Computed values

DFT-HSE06 gives aluminum substituting for silicon paired with an interstitial fluorine atom in 4H-SiC (4H polytype, charge -1, spin 1/2, on the hexagonal site of Si, about C1 symmetry, nucleus: C with 3 Si at 1.85 to 1.87 Å and 1 Al at 1.94 Å, 3.4 Å from the atom with the most spin) (remark: this charge is never the stable one) a smallest-magnitude principal value of the ¹³C hyperfine tensor of 7.69 MHz, a ¹³C hyperfine tensor eigenvalue with the second-largest absolute value of 7.74 MHz, a largest-magnitude principal value of the ¹³C hyperfine tensor of 19.1 MHz and a core contribution to A_iso(¹³C) of -3.81 MHz. DFT-HSE06 predicts that a substitutional palladium impurity in diamond (C) (charge 0, spin 1, about C3v symmetry, nucleus: C with 3 C at 1.50 to 1.51 Å and 1 Pd at 1.85 Å, 1.85 Å from the atom with the most spin) has a smallest-magnitude principal value of the ¹³C hyperfine tensor of -4.42 MHz, a ¹³C hyperfine tensor eigenvalue with the second-largest absolute value of -4.42 MHz, a largest-magnitude principal value of the ¹³C hyperfine tensor of -10.4 MHz and a core contribution to A_iso(¹³C) of 2.47 MHz.